With HSE06 (partly with r2SCAN force constants) + T-matrix and Boltzmann transport, we obtain for Pd on Zn's site in wurtzite ZnO (P63mc) (charge +1, 3 unpaired electrons, no free-carrier scattering, 1e20 defects/cm³) (remark: the same calculation in r2SCAN missed its lab check on dopants that give free carriers; the defect's scattering is probably a little low; leaves out scattering by the defect's spin or reorientation; the longest shear waves are probably too slow) a mean phonon-defect scattering rate from the force-constant change alone (0.5 THz) of 0.013 ns⁻¹ and a mean phonon-defect scattering rate from the force-constant change alone (1 THz) of 0.16 ns⁻¹.

Calculations on the lithium interstitial in cubic C (Fd-3m, cubic) (charge-neutral paramagnetic centers with 1 unpaired electron, N_def = 1×10^20 cm^-3) with HSE06 (partly with r2SCAN force constants) + T-matrix and Boltzmann transport (remark: the same calculation in r2SCAN missed its lab check; leaves out scattering by the defect's spin or reorientation; from a small supercell, whose images affect the defect strongly) yield a mean phonon-defect scattering rate from the force-constant change alone (4 THz) of 0.10 ns⁻¹, a mean phonon-defect scattering rate from the force-constant change alone (6 THz) of 0.56 ns⁻¹, a mean phonon-defect scattering rate from the force-constant change alone (8 THz) of 2.0 ns⁻¹, a mean phonon-defect scattering rate from the force-constant change alone (12 THz) of 14 ns⁻¹, a mean phonon-defect scattering rate from the force-constant change alone (16 THz) of 64 ns⁻¹ and a mean phonon-defect scattering rate from the force-constant change alone (24 THz) of 82 ns⁻¹.

Calculations on indium-site yttrium in bixbyite In2O3 (In site with C2 symmetry, charge state +2, free-carrier scattering neglected, defect concentration 1 × 10²⁰ cm⁻³) with r2SCAN + T-matrix and Boltzmann transport (remark: this method missed its lab check on dopants that give free carriers; the defect's scattering is probably a little low) yield a mean phonon-defect scattering rate from the force-constant change alone (0.5 THz) of 0.10 ns⁻¹, a mean phonon-defect scattering rate from the force-constant change alone (1 THz) of 1.6 ns⁻¹, a mean phonon-defect scattering rate from the force-constant change alone (1.5 THz) of 8.7 ns⁻¹, a mean phonon-defect scattering rate from the force-constant change alone (2 THz) of 32 ns⁻¹, a mean phonon-defect scattering rate from the force-constant change alone (3 THz) of 78 ns⁻¹ and a mean phonon-defect scattering rate from the force-constant change alone (4 THz) of 79 ns⁻¹.

With HSE06 (partly with r2SCAN force constants) + T-matrix and Boltzmann transport, we obtain for indium-site cobalt in rhombohedral zinc indium gallium oxide (ZnInGaO4) (R3m, rhombohedral) (ordered structure, charge state +1, 1 unpaired electron, free-carrier scattering neglected, defect concentration 1 × 10²⁰ cm⁻³) (remark: the same calculation in r2SCAN missed its lab check on dopants that give free carriers; the defect's scattering is probably a little low; leaves out scattering by the defect's spin or reorientation; the change in the bonds probably reaches beyond the atoms calculated; the real, disordered material conducts heat much less well) a mean phonon-defect scattering rate from the force-constant change alone (0.5 THz) of 0.013 ns⁻¹, a mean phonon-defect scattering rate from the force-constant change alone (1 THz) of 0.20 ns⁻¹, a mean phonon-defect scattering rate from the force-constant change alone (1.5 THz) of 1.2 ns⁻¹, a mean phonon-defect scattering rate from the force-constant change alone (2 THz) of 3.1 ns⁻¹, a mean phonon-defect scattering rate from the force-constant change alone (3 THz) of 48 ns⁻¹ and a mean phonon-defect scattering rate from the force-constant change alone (4 THz) of 64 ns⁻¹.